First-principles data

[RPBE//r²SCAN+rVV10] clean Si(001)-2×1, reaction SiH2(g) → SiH2* (addition to dangling bonds; the Si atom bridges the two sites) at neighbouring atoms of two dimers in one row (bare Ge and bare Ge), 2.36 nm² cell (remark: not checked against measurements; a state with two lone dangling bonds may have a lower, spin-polarized form; a structure isn't fully relaxed): reaction energy ΔE, separated reactants → product = -2.25 eV
[RPBE//rev-vdW-DF2] CH₃C(C)CHC(CH₃)CHO(ads) → CH₃C(C)CHC(CH₃)CO(ads) + H(ads) on the Ru(0001) surface (remark: not checked against measurements): Δ_rE for separately adsorbed species = -0.70 eV
[r²SCAN+rVV10//rev-vdW-DF2] reaction Al(CH3CH(CH2)CH3)* + H* → Al* + CH3CH(CH3)CH3* on Al-terminated Al3Ti(110) (remark: this method puts whole depositions too far uphill): Δ_rE for separately adsorbed species = 0.02 eV
[rev-vdW-DF2//r²SCAN+rVV10] amorphous Al2O3 with 7.2 OH per nm², reaction O-H* + Mo(cht)(CO)3 → O-Mo(CO)3(cht·H)* (Mo(cht)(CO)3 = tricarbonyl(cycloheptatriene)molybdenum), 1.11 nm² cell (remark: not checked against measurements; includes a surface proton's move; one patch of a glass that a learned potential made; the slab has a lower form): reaction energy with the products still adsorbed and the surface annealed, referenced to the separated reactants = -0.32 eV
[r²SCAN+rVV10] α-cristobalite SiO2(101) with 4.9 single silanols per nm², etch step (*CH2)SiF2(CH3) + HF(g) + NH3(g) → *CH3 + NH3(g) + SiF3(CH3)(g) (HF breaking the last Si-C back bond, with NH3 as the proton's relay), 1.63 nm² cell (remark: not checked against measurements): ΔE_rxn with reactants and products at infinite separation = -1.19 eV, energy change on forming the adsorbed products from the separated reactants = -2.18 eV, product desorption energy (total for both gas molecules) = 0.99 eV
[rev-vdW-DF2] surface reaction CH₂CHCH₂_ads → CH₂CHCH_ads + H_ads on CoSi(100), Co/Si termination (remark: not checked against measurements): Δ_rE for separately adsorbed species = 0.49 eV
[RPBE//rev-vdW-DF2] SiCl₂OH(a) → SiCl₂(a) + OH(a) at the Si-terminated WSi₂(112) surface, tetragonal polymorph (remark: not checked against measurements): Δ_rE for separately adsorbed species = -0.35 eV
[optB88-vdW//rev-vdW-DF2] MoF₃(ads) → MoF₂(ads) + F(ads) on the Mo(321) surface (remark: this method puts whole depositions too far uphill): Δ_rE for separately adsorbed species = -0.69 eV
[r²SCAN on r²SCAN+rVV10 geometries] p-OSG (SiCOH) with 2 CH3 per 3 Si (cell composition Si₂₇C₁₈O₄₅H₅₄), reaction Si-CH3 + NH3 → Si-NH2 + CH4 of one molecule with one Si-CH3 bond, for one representative 1.84 Å Si–C bond, attacked Si coordinated by 3 O and 1 C, leaving C by 3 H and 1 Si, at 109°, 111° and 112° to the breaking bond (remark: the same calculation in r2SCAN+rVV10 missed its lab check on reaction energies; the glass is a bond-switching model): E_products − E_reactants (free molecule and empty glass as reactants, byproduct removed to the gas phase) = -0.69 eV
[optB88-vdW//rev-vdW-DF2] CH₃C(C)C(ads) → CH₂C(C)C(ads) + H(ads) on the Ni(111) surface (remark: not checked against measurements): Δ_rE for separately adsorbed species = 0.71 eV
[RPBE//rev-vdW-DF2] surface step RhO(acac)* → RhO* + acac* on the Rh(111) surface, acac: acetylacetonate (remark: this method puts whole depositions too far uphill): Δ_rE for separately adsorbed species = 0.99 eV
[rev-vdW-DF2] decomposition IrCl* ⟶ Ir* + Cl* over Al/Ir-terminated IrAl(110) (remark: this method puts whole depositions too far uphill): Δ_rE for separately adsorbed species = 0.55 eV
[HSE06-D3(BJ)//r²SCAN+rVV10] monoclinic ZrO₂(1̄11), hydroxylated (4.5 bridging OH per nm²), reaction O-H* + HfCl4 → O-HfCl3* + HCl at a full inhibitor layer of acetylacetone (enol) (bound by Hacac + OH* → C5H7O2* + H2O; 3.0 per nm²), simulation cell cross-section 1.33 nm² (remark: not checked against measurements): reaction energy between isolated reactants and isolated products = -1.21 eV
[r²SCAN+rVV10//rev-vdW-DF2] the reaction NH3* → NH2* + H* on Al-terminated RuAl(100) (remark: not checked against measurements): Δ_rE for separately adsorbed species = -0.15 eV
[r²SCAN+rVV10//rev-vdW-DF2] the reaction Si(CH3)(N(C(CH3)(NCH3))(CH3))* → Me-amd* + SiCH3* on Ir(111), Me-amd: N,N'-dimethylacetamidinate (remark: not checked against measurements): Δ_rE for separately adsorbed species = -0.43 eV
[RPBE//rev-vdW-DF2] surface reaction Ti(C₆H₆)(NH₃)_ads → Ti(C₆H₆)(NH₂)_ads + H_ads on TiN(100), N/Ti termination (remark: this method puts whole depositions too far uphill): Δ_rE for separately adsorbed species = -0.58 eV